Calculated properties

DFT (r2SCAN) run on monoclinic Cr2NbWO8 (Cm, monoclinic) finished: ΔEf = -2.47 eV per atom
DFT (r2SCAN) run on hexagonal titanium monosulfide (P-6m2, hexagonal) finished: ΔEf = -1.65 eV per atom [measured: TiS (NiAs type, P63/mmc): formation enthalpy = -271.96 kJ/mol (298 K)]